crystal; space group; theory; ΔHf [eV atom⁻¹]
CuYTe₂; R3m, no. 160; r²SCAN; -0.8